First-principles data

Within r²SCAN+rVV10, a freestanding (110)-oriented ZrO$_2$ thin film 8 cation layers thick, cut from the ferroelectric orthorhombic Pca2_1 phase (peroxide-type oxygen adsorption on both sides, 3 O per side per 37 Å² cell, polar c-axis) (remark: not checked against measurements) is found to have a surface stress f along the 5.08 Å cell axis (f > 0 for tension) of -3.47 N/m, a surface stress perpendicular to the 5.08 Å cell edge (tensile positive) of -1.23 N/m and a magnitude of the surface stress f$_{xy}$ (x along the 5.08 Å cell edge) of 0.01 N/m.